First-principles data

compound	system	functional	remark	¹⁷O quadrupole coupling constant (C_Q) [MHz]
InGaZnO4 (amorphous, quench rate = 3 K/ps)	O atom (bonded to 1 In, 1 Ga and 2 Zn; to 1 In, 1 Ga and 1 Zn without the defect; 3.16 Å from the defect) at interstitial H (charge -1; as a hydroxyl; nearest metals Ga at 2.4 Å, Ga at 2.4 Å, Zn at 2.5 Å, In at 3.1 Å and In at 3.2 Å)	HSE06 on r2SCAN geometries	such values missed their lab check; a learned potential made the glass; metals trap two of the electrons, and in HSE06 such forms are almost never as stable as charge +1; includes a lasting rearrangement of the glass	-2.58